First-principles data

compound; symmetry; theory; VB1–VB2 splitting [eV]
KF5; P-1; r2SCAN meta-GGA; 0.00